Computed values

At the rev-vdW-DF2 level, the band of the bend of OH bonded to Si (mixed with the Si-O stretch of OH bonded to Si; the higher in wavenumber of 2 such; one mode per cell) at the reacting site after the step In-O-H* + HfCl4 → In-O-HfCl3* + HCl (earlier: InMe3 binds at O-H and loses Me as CH4, then H2O replaces the grafted group's Me with OH, releasing CH4 (twice)) on low-cristobalite SiO2(101) (single-silanol coverage: 4.9 nm⁻²) (cell covering 1.6 square nanometres) (remark: such values missed their lab check in r2SCAN+rVV10; the product may have lower forms) shows a harm. freq. of 1034 cm⁻¹.